Computed values

Crystal	Space group	Functional	Average DOS within approximately ±0.2 eV of the Fermi level [states/eV per atom]
hexagonal Bi2GaTi3Zr3	P-62m	LDA	0.362
tetragonal CuYSi	P4/nmm	AM05+U+SOC	0.387